Relaxed structures from a DFT study of Bi on P's site at the P core of the 30° Shockley partial in InP (F-43m)

They can include metastable forms and reference structures, such as a clean host or a free molecule. Learned potentials proposed many of the starting structures, and made any amorphous part.

The defect in the dipole's cell (BiIn288P287), relaxed in r2SCAN:
576
Lattice="22.3452 -20.4671 0.9988 21.172 20.4671 -0.9253 0 0 16.707" pbc="T T T"
P 13.01 9.804 -0.404
In 27.549 7.207 -0.256
P 27.514 9.762 -0.255
In 15.439 10.639 -0.274
In 29.915 10.61 -0.334
P 17.897 6.391 -0.226
P 25.142 6.368 -0.195
In 20.316 7.228 -0.192
P 20.285 9.784 -0.206
In 22.699 10.628 -0.203
P 15.467 13.198 -0.247
P 22.701 13.185 -0.163
In 17.89 14.045 -0.17
In 25.108 14.033 -0.2
In 25.218 3.814 -0.135
P 17.962 16.601 -0.076
P 25.135 16.592 -0.112
In 20.383 17.469 -0.054
In 15.867 0.446 0.036
In 22.94 0.413 0.023
P 13.532 -0.478 0.143
In 27.995 -2.979 0.236
In 13.544 -3.035 0.293
P 30.528 -7.222 0.393
P 32.975 -3.739 0.369
In 11.181 -6.572 0.482
In 32.949 -6.317 0.485
P 11.221 -4.054 0.486
P 8.753 -7.321 0.64
In 6.354 -3.009 0.735
In 35.416 -2.926 0.85
P 6.401 -0.444 0.935
In 4.069 0.481 1.005
P 42.943 -0.44 1.115
In 40.554 0.428 1.174
P 4.412 3.019 1.249
P 35.618 -0.395 1.281
In 6.857 3.874 1.344
P 6.92 6.423 1.436
In 35.926 3.884 1.518
P 35.97 6.435 1.556
In 9.363 7.222 1.625
P 10.012 -0.653 1.703
P 11.905 2.928 1.73
P 33.522 3.121 1.687
In 31.15 7.27 1.704
P 31.139 9.813 1.736
In 11.797 10.682 1.667
In 14.313 3.834 1.849
P 14.249 6.391 1.766
P 28.763 6.379 1.827
P 16.656 9.791 1.825
In 26.313 10.621 1.837
In 28.826 3.819 1.888
P 21.526 6.378 1.904
In 16.674 7.234 1.853
In 23.938 7.222 1.893
P 23.904 9.778 1.882
In 19.077 10.636 1.881
P 19.094 13.194 1.92
P 26.307 13.178 1.875
In 21.508 14.047 1.935
P 31.26 -0.456 1.977
P 19.186 2.978 1.954
P 26.426 2.967 1.957
In 21.599 3.823 1.968
P 21.568 16.605 2.029
In 23.977 17.473 2.001
P 24.174 -0.441 2.108
In 19.354 0.429 2.133
In 26.575 0.414 2.071
P 16.957 -0.426 2.183
In 12.275 0.418 2.157
P 19.526 -17.479 2.301
In 21.931 -16.614 2.255
P 22.004 -14.056 2.339
In 21.993 -6.389 2.339
P 21.926 -3.835 2.262
In 17.104 -2.98 2.297
In 24.34 -2.99 2.27
In 33.506 0.656 2.331
In 17.2 -13.193 2.397
In 24.417 -13.197 2.351
P 17.202 -10.638 2.425
P 24.442 -10.641 2.376
In 19.609 -9.792 2.376
In 26.864 -9.801 2.418
P 19.582 -7.236 2.357
P 26.854 -7.243 2.386
In 14.756 -6.408 2.446
P 14.712 -3.851 2.403
P 29.23 -3.837 2.358
In 31.651 -2.951 2.394
In 29.277 -6.392 2.462
In 9.976 -3.126 2.49
P 31.728 -10.672 2.565
In 12.379 -9.829 2.563
P 12.364 -7.279 2.603
P 34.163 -7.212 2.601
In 7.536 -6.448 2.717
In 36.598 -6.395 2.829
P 7.567 -3.896 2.772
In 7.847 0.423 2.846
P 36.657 -3.837 2.921
In 39.103 -3.006 3.019
P 2.968 -0.433 3.104
P 39.363 -0.458 3.243
In 0.58 0.44 3.165
In 36.974 0.374 3.353
P 8.142 2.934 3.392
P 37.097 2.959 3.572
P 10.587 6.318 3.732
In 34.776 7.263 3.663
In 10.599 3.735 3.753
In 32.382 3.975 3.804
P 32.35 6.501 3.793
In 13.005 7.22 3.836
P 13.007 9.793 3.774
In 29.928 10.645 3.829
In 27.558 7.231 3.915
P 27.525 9.788 3.917
In 15.433 10.641 3.903
P 15.456 13.203 3.93
P 15.536 2.974 3.973
P 30.035 2.962 3.963
In 17.961 3.822 4.028
In 25.219 3.822 4.037
P 17.892 6.379 3.953
P 25.152 6.378 3.978
In 20.311 7.225 3.987
P 20.288 9.783 3.97
In 22.703 10.633 3.974
P 22.716 13.193 4.013
In 17.882 14.044 4.011
In 25.125 14.05 3.977
In 30.12 0.384 4.105
P 22.816 2.972 4.064
P 17.944 16.601 4.113
P 25.191 16.613 4.06
In 20.364 17.467 4.126
P 27.729 -0.452 4.197
P 20.587 -0.435 4.207
In 15.686 0.43 4.238
In 22.979 0.421 4.189
P 23.13 -17.469 4.339
In 25.551 -16.607 4.347
In 20.72 -2.987 4.346
In 18.314 -16.626 4.398
P 25.627 -14.049 4.439
In 20.793 -13.205 4.432
P 23.204 -7.237 4.437
In 18.379 -6.393 4.449
P 18.319 -3.839 4.379
P 25.56 -3.843 4.378
In 27.981 -2.993 4.42
P 13.257 -0.44 4.368
P 18.387 -14.063 4.474
In 28.047 -13.19 4.513
P 20.81 -10.645 4.464
P 28.088 -10.631 4.523
In 16.003 -9.801 4.525
In 23.223 -9.793 4.46
P 15.978 -7.249 4.518
In 25.624 -6.397 4.462
P 32.988 -3.727 4.543
In 13.49 -2.993 4.474
P 13.606 -10.661 4.62
In 30.518 -9.788 4.633
P 30.531 -7.216 4.57
In 11.124 -6.383 4.668
In 32.952 -6.309 4.66
P 11.08 -3.796 4.685
P 8.739 -7.269 4.793
In 6.438 -3.013 4.9
In 35.454 -2.97 5.021
P 6.723 -0.452 4.99
In 4.284 0.431 5.141
In 33.59 0.649 5.13
P 42.879 -0.44 5.294
In 40.489 0.431 5.373
P 4.448 2.986 5.417
P 35.835 -0.473 5.484
In 6.887 3.823 5.472
P 6.932 6.386 5.589
In 35.951 3.894 5.678
P 35.978 6.443 5.741
In 9.364 7.212 5.79
In 11.795 10.678 5.841
P 11.852 2.893 5.927
P 33.566 3.099 5.863
P 14.233 6.366 5.947
In 31.143 7.281 5.896
P 31.136 9.821 5.902
In 14.281 3.803 6.034
In 28.815 3.825 6.029
P 28.758 6.384 5.997
In 16.661 7.221 6.027
P 16.651 9.782 5.998
In 26.312 10.616 6.014
P 19.195 2.978 6.129
P 26.417 2.968 6.13
In 21.607 3.823 6.144
P 21.529 6.378 6.079
In 23.94 7.22 6.066
P 23.903 9.776 6.058
In 19.073 10.629 6.055
P 19.095 13.187 6.092
P 26.3 13.172 6.057
In 21.51 14.045 6.106
P 31.467 -0.383 6.18
P 21.575 16.604 6.193
In 23.983 17.482 6.157
P 16.985 -0.436 6.283
P 24.147 -0.444 6.303
In 19.375 0.429 6.27
In 26.538 0.414 6.272
In 21.921 -16.613 6.432
P 19.512 -17.478 6.477
P 21.997 -14.054 6.515
In 24.41 -13.194 6.522
P 24.443 -10.636 6.55
P 19.58 -7.234 6.544
In 21.99 -6.389 6.522
P 14.717 -3.86 6.537
P 21.923 -3.835 6.45
P 29.257 -3.812 6.531
In 17.107 -2.988 6.456
In 24.336 -2.993 6.453
In 12.13 0.406 6.54
In 17.206 -13.188 6.576
P 17.202 -10.634 6.613
In 19.609 -9.789 6.558
In 26.862 -9.782 6.598
P 26.862 -7.225 6.563
In 14.763 -6.416 6.605
In 29.288 -6.373 6.638
In 31.68 -2.906 6.57
P 31.728 -10.681 6.738
In 12.38 -9.836 6.702
P 12.368 -7.287 6.698
P 34.159 -7.216 6.777
In 7.531 -6.463 6.899
In 9.938 -3.124 6.895
In 36.594 -6.401 7.018
P 7.536 -3.915 6.989
P 36.644 -3.844 7.127
In 39.081 -2.992 7.206
P 3.005 -0.422 7.199
In 7.692 0.443 7.18
In 0.608 0.439 7.28
P 39.3 -0.44 7.457
In 36.91 0.455 7.604
P 8.098 2.962 7.584
P 9.96 -0.638 7.657
P 37.098 3.009 7.762
In 34.762 7.277 7.842
In 10.568 3.748 7.943
P 10.577 6.327 7.909
P 13.005 9.793 7.949
In 32.366 3.896 7.953
P 32.355 6.45 7.96
In 12.998 7.222 8.012
In 29.915 10.611 8
P 15.561 2.98 8.143
P 29.998 2.998 8.128
P 17.897 6.391 8.127
In 27.55 7.207 8.095
P 20.285 9.784 8.147
P 27.514 9.763 8.092
In 15.434 10.633 8.079
P 15.464 13.193 8.105
In 30.176 0.451 8.21
P 22.811 2.966 8.245
In 17.973 3.84 8.198
In 25.218 3.814 8.218
P 25.142 6.368 8.156
In 20.316 7.228 8.162
In 22.699 10.628 8.15
P 22.7 13.185 8.191
In 17.887 14.042 8.181
In 25.107 14.034 8.155
P 25.134 16.593 8.237
P 27.783 -0.434 8.344
P 17.959 16.599 8.275
In 20.381 17.468 8.295
P 20.537 -0.431 8.397
In 15.874 0.447 8.385
In 22.941 0.414 8.379
P 23.137 -17.472 8.504
In 25.559 -16.61 8.502
In 20.701 -2.983 8.526
P 13.54 -0.477 8.479
In 18.327 -16.616 8.582
P 25.63 -14.051 8.6
In 20.797 -13.201 8.611
P 20.817 -10.643 8.641
In 23.228 -9.79 8.636
P 23.213 -7.234 8.613
In 18.362 -6.389 8.63
In 25.631 -6.389 8.64
P 18.294 -3.832 8.563
P 25.574 -3.834 8.554
In 13.55 -3.034 8.644
In 27.995 -2.978 8.59
P 18.392 -14.056 8.654
In 28.053 -13.2 8.662
P 28.088 -10.639 8.689
In 15.985 -9.795 8.706
P 15.955 -7.237 8.703
P 30.528 -7.222 8.746
P 32.975 -3.739 8.722
P 13.576 -10.632 8.802
In 30.517 -9.793 8.805
In 11.183 -6.574 8.834
In 32.949 -6.317 8.837
P 11.228 -4.055 8.843
P 8.753 -7.32 8.947
In 6.353 -3.004 9.079
In 35.415 -2.926 9.203
P 6.41 -0.435 9.169
P 42.938 -0.44 9.44
In 4.077 0.477 9.355
In 40.55 0.428 9.515
P 35.618 -0.395 9.635
P 4.411 3.016 9.605
In 6.852 3.878 9.641
P 6.918 6.426 9.767
P 10.031 -0.656 9.888
In 35.926 3.885 9.873
P 35.97 6.436 9.913
P 33.522 3.123 10.043
In 9.363 7.219 9.97
In 11.797 10.681 10.018
P 11.898 2.927 10.075
P 14.246 6.388 10.119
In 31.148 7.276 10.055
P 31.133 9.821 10.081
In 14.308 3.831 10.198
In 28.826 3.82 10.241
P 28.763 6.38 10.179
In 16.671 7.231 10.205
In 23.935 7.214 10.245
P 16.652 9.788 10.178
P 23.899 9.768 10.235
In 19.072 10.632 10.233
In 26.309 10.607 10.188
P 26.3 13.16 10.224
P 31.262 -0.455 10.331
P 19.182 2.975 10.308
P 26.426 2.967 10.311
In 21.596 3.819 10.322
P 21.522 6.373 10.257
P 19.087 13.19 10.272
In 21.501 14.042 10.286
In 23.969 17.468 10.347
In 26.575 0.414 10.425
P 21.558 16.6 10.38
P 16.945 -0.425 10.541
P 24.175 -0.441 10.464
In 12.271 0.416 10.482
In 19.346 0.427 10.489
In 21.932 -16.614 10.604
P 21.927 -3.835 10.618
In 24.34 -2.991 10.626
P 19.526 -17.48 10.652
P 22.004 -14.056 10.689
In 24.417 -13.198 10.691
P 24.442 -10.641 10.725
In 19.609 -9.792 10.731
P 19.582 -7.236 10.713
P 26.855 -7.241 10.74
In 21.993 -6.389 10.694
P 29.231 -3.836 10.711
In 17.098 -2.979 10.654
In 31.652 -2.95 10.747
In 33.507 0.657 10.686
In 17.2 -13.192 10.753
P 17.202 -10.638 10.781
In 26.864 -9.799 10.773
In 14.749 -6.402 10.802
In 29.277 -6.392 10.815
P 14.702 -3.844 10.764
In 9.948 -3.109 10.822
P 31.728 -10.674 10.915
In 12.374 -9.821 10.92
In 7.983 0.541 10.932
P 12.354 -7.268 10.965
P 34.163 -7.213 10.954
In 7.543 -6.502 11.037
P 7.566 -3.962 11.081
In 36.598 -6.396 11.181
P 36.658 -3.838 11.273
In 39.104 -3.007 11.371
P 2.932 -0.435 11.434
In 0.552 0.439 11.496
P 39.368 -0.458 11.592
In 36.978 0.373 11.705
P 8.158 3.001 11.695
P 37.099 2.958 11.925
In 34.774 7.266 12.017
In 10.611 3.761 12.1
P 10.595 6.338 12.084
P 32.347 6.508 12.147
P 13.01 9.8 12.127
In 32.38 3.98 12.158
In 13.011 7.23 12.19
In 29.928 10.641 12.182
P 15.524 2.971 12.326
P 30.035 2.964 12.316
P 17.883 6.371 12.306
P 25.15 6.374 12.331
In 20.303 7.213 12.34
In 27.556 7.227 12.269
P 20.275 9.768 12.323
P 27.524 9.782 12.27
In 15.435 10.644 12.257
In 22.688 10.608 12.327
P 15.456 13.205 12.283
In 25.093 13.99 12.33
P 22.813 2.969 12.418
In 17.951 3.815 12.382
In 25.217 3.818 12.391
P 22.685 13.162 12.366
In 17.881 14.045 12.364
P 25.128 16.543 12.411
In 22.975 0.418 12.543
In 30.122 0.385 12.46
P 17.943 16.602 12.467
In 20.362 17.468 12.48
P 27.731 -0.452 12.551
P 20.581 -0.437 12.562
In 15.654 0.426 12.591
P 23.125 -17.471 12.69
In 25.538 -16.587 12.688
P 18.314 -3.839 12.734
P 25.562 -3.844 12.733
In 20.717 -2.989 12.701
P 13.21 -0.429 12.725
In 18.316 -16.628 12.751
P 18.389 -14.064 12.827
P 25.625 -14.034 12.784
In 20.796 -13.207 12.784
P 20.812 -10.647 12.817
In 23.225 -9.796 12.811
P 23.206 -7.239 12.79
In 18.375 -6.393 12.803
In 25.626 -6.398 12.817
In 13.464 -2.981 12.828
In 27.982 -2.993 12.774
In 28.053 -13.198 12.859
P 28.091 -10.637 12.873
In 16 -9.799 12.88
P 15.973 -7.246 12.872
P 30.533 -7.217 12.923
P 32.989 -3.727 12.896
P 13.602 -10.657 12.974
In 30.519 -9.789 12.984
In 11.104 -6.355 13.024
In 32.953 -6.309 13.013
P 11.041 -3.756 13.042
P 8.731 -7.274 13.145
In 6.402 -3.271 13.244
Bi 6.835 -0.474 13.316
In 35.456 -2.969 13.374
In 4.146 0.49 13.499
In 33.593 0.65 13.484
P 42.88 -0.438 13.647
In 40.489 0.429 13.726
P 35.84 -0.472 13.838
P 4.413 3.028 13.774
In 6.879 3.803 13.812
P 6.933 6.375 13.937
In 35.953 3.893 14.03
P 35.979 6.442 14.093
In 9.362 7.216 14.142
P 33.566 3.101 14.215
In 11.795 10.681 14.194
P 11.838 2.896 14.287
P 14.232 6.365 14.302
In 31.141 7.286 14.253
P 31.13 9.828 14.264
In 14.273 3.799 14.39
In 28.814 3.825 14.383
P 21.524 6.372 14.432
P 28.757 6.384 14.352
In 16.659 7.219 14.381
In 23.937 7.212 14.42
P 16.649 9.78 14.352
P 23.898 9.766 14.413
In 19.07 10.626 14.41
In 26.308 10.601 14.37
P 19.091 13.185 14.447
P 26.294 13.154 14.412
P 31.469 -0.383 14.534
P 19.189 2.974 14.481
P 26.417 2.967 14.484
In 21.601 3.818 14.498
In 21.504 14.042 14.462
P 21.568 16.601 14.548
In 23.979 17.473 14.517
P 16.966 -0.436 14.634
In 19.361 0.425 14.621
In 26.537 0.414 14.625
P 24.147 -0.446 14.655
P 19.511 -17.479 14.83
In 21.92 -16.613 14.785
P 21.923 -3.838 14.803
In 17.096 -2.988 14.807
In 24.336 -2.995 14.806
P 22 -14.054 14.868
In 17.207 -13.189 14.928
In 24.411 -13.191 14.875
P 24.445 -10.634 14.903
In 19.611 -9.791 14.911
P 19.58 -7.236 14.896
P 26.865 -7.231 14.917
In 21.991 -6.392 14.875
P 14.702 -3.855 14.885
P 29.258 -3.813 14.884
In 31.681 -2.906 14.924
In 12.097 0.409 14.934
P 17.203 -10.635 14.964
In 26.867 -9.79 14.952
P 12.356 -7.277 15.046
In 14.754 -6.41 14.956
In 29.29 -6.374 14.991
P 31.728 -10.677 15.091
In 12.374 -9.828 15.053
P 34.16 -7.213 15.131
In 7.539 -6.517 15.282
In 9.902 -3.089 15.274
In 36.595 -6.399 15.372
P 7.534 -3.98 15.38
P 36.645 -3.842 15.481
In 39.083 -2.992 15.561
P 2.971 -0.427 15.574
In 0.583 0.439 15.652
P 39.307 -0.44 15.816
In 7.762 0.568 15.776
In 36.916 0.454 15.959
P 8.113 3.07 15.974
P 37.099 3.008 16.115
P 9.953 -0.629 16.173
In 34.762 7.277 16.192
In 10.593 3.785 16.313
In 32.366 3.896 16.305
P 10.587 6.356 16.266
P 32.355 6.449 16.313
In 13.008 7.236 16.367
P 15.558 2.979 16.498
P 29.998 2.997 16.481
In 30.176 0.451 16.563
P 22.811 2.966 16.598
In 17.971 3.839 16.552
P 20.535 -0.432 16.745
P 27.783 -0.435 16.697
P 23.133 -17.47 16.862
In 18.329 -16.617 16.937
In 25.547 -16.586 16.869
P 18.292 -3.832 16.91
P 25.575 -3.836 16.907
In 20.7 -2.984 16.876
P 18.394 -14.057 17.007
P 25.628 -14.034 16.962
In 20.799 -13.203 16.965
In 28.062 -13.215 17.021
P 20.818 -10.644 16.994
P 28.092 -10.65 17.046
In 23.23 -9.793 16.991
P 15.954 -7.238 17.049
P 23.214 -7.236 16.966
In 18.361 -6.389 16.98
In 25.632 -6.391 16.992
P 13.576 -10.633 17.149
In 15.985 -9.796 17.056
In 30.517 -9.794 17.16
